Within CCSD(T)//PBE0-D3(BJ), the gas-phase reaction Al(iPr-amd)(CH3)2 → Al(CH3CH(CH2)NC(CH3)NCH(CH3)CH3)(CH3) + CH4 (iPr-amd: N,N'-diisopropylacetamidinate) (remark: not checked against measurements) is found to have a reaction enthalpy ΔrH at T = 298 K of 133.0 kJ/mol.
the gas-phase addition Nb((CH3)3CN)(N(CH3)2)3 + HCl → Nb((CH3)3CNH)(N(CH3)2)3Cl was studied in r2SCAN-D4//ωB97X-D3(BJ) (remark: not checked against measurements), where its enthalpy change of the reaction at 298 K equals -131.6 kJ/mol.
Within ωB97M-V//PBE0-D3(BJ) in PySCF, the gas-phase reaction HfCl3(O2CH) → HfHCl3 + CO2 (remark: not checked against measurements) is found to have a reaction enthalpy ΔHr at T = 298 K of 181.4 kJ/mol.
Within optB88-vdW//PBE0-D3(BJ), the gas-phase reaction AlHI2 → AlI2 + H (remark: not checked against measurements) is found to have a reaction enthalpy ΔrH at T = 298 K of 320.9 kJ/mol.
the gas-phase reaction Ir(acac)(CO)2 → Ir(CO)2 + acac (acac: acetylacetonate) was studied in r2SCAN-D4//PBE0-D3(BJ) (remark: not checked against measurements; spin-orbit coupling is treated only roughly), where its reaction enthalpy ΔrH at T = 298 K equals 447.3 kJ/mol.
the gas-phase reaction CoCl2 → CoCl + Cl was studied in CCSD(T)//PBE0-D3(BJ) (remark: a large T1 diagnostic), where its reaction enthalpy ΔrH at T = 298 K equals 427.7 kJ/mol.
Within rev-vdW-DF2//PBE0-D3(BJ), the gas-phase reaction SiI3N(C(CH3)(NCH(CH3)2))(CH(CH3)2) → CH3CH(CH3)NC(CH3)NC(CH3)CH3 + SiHI3 (remark: not checked against measurements) is found to have a reaction enthalpy ΔrH at T = 298 K of 152.8 kJ/mol.
the gas-phase reaction InMe2(OiPr) + H2O → InMe(OH)(OiPr) + CH4 was studied in CCSD(T)//PBE0-D3(BJ) (remark: not checked against measurements), where its reaction enthalpy ΔHr at T = 298 K equals -52.1 kJ/mol.
Within ωB97M-V//ωB97X-D3(BJ), the gas-phase ligand exchange Ru(C2H5)Cp(CO)2 + AlCl3 → RuCpCl(CO)2 + Al(C2H5)Cl2 (remark: not checked against measurements) is found to have an enthalpy change of the reaction at 298 K of 46.1 kJ/mol, a molar Gibbs energy change on reaction at 100 °C and a pressure of 1 bar of 37.8 kJ/mol, a molar Gibbs energy change on reaction at 200 °C and a pressure of 1 bar of 36.0 kJ/mol, a molar Gibbs energy change on reaction at 300 °C and a pressure of 1 bar of 34.3 kJ/mol and a molar Gibbs energy change on reaction at 400 °C and a pressure of 1 bar of 32.6 kJ/mol.
the gas-phase reaction GaCl2(NEtMe) → GaHCl2 + MeN=CHMe was studied in PBE0-D3(BJ) (remark: not checked against measurements), where its reaction enthalpy ΔHr at T = 298 K equals 117.3 kJ/mol and its molar reaction entropy Δ_rS_m at 298 K and 1 bar equals 164 J/(mol K).
the gas-phase reaction CH2CHCHCO → CH2CHCH + CO was studied in rev-vdW-DF2//PBE0-D3(BJ) (remark: not checked against measurements; a species has a lower, rearranged form), where its reaction enthalpy ΔrH at T = 298 K equals 303.7 kJ/mol.
the gas-phase reaction PdCp(allyl) + H2 → PdCpH + propene was studied in CCSD(T)//PBE0-D3(BJ) (remark: not checked against measurements), where its reaction enthalpy ΔHr at T = 298 K equals 133.9 kJ/mol.